Calculated properties

We ran r2SCAN+rVV10 on KLaO2 (P63/mmc, No. 194) and found that its magnetization M is 0.00 μ_B/atom.
When GaIBr2 (C2/m, No. 12) is calculated with r2SCAN+D4, the ΔE_f is -0.79 eV/atom.